According to LDA, hexagonal PbKSb in P6₃mc, hexagonal has a heat of formation of -0.3 eV atom⁻¹. According to r²SCAN+D4, trigonal Cu₂NaKSe₂ in P3̄m1, trigonal (remark: doubtful: it includes the strain energy of another functional's geometry) has a heat of formation of -0.7 eV atom⁻¹.